DFT results

Formula  Symmetry  Functional  Wavenumber of the lowest-lying optical phonon at the Brillouin zone centre (negative if imaginary) [1/cm]
CoRhF6  R-3  PBEsol  136.5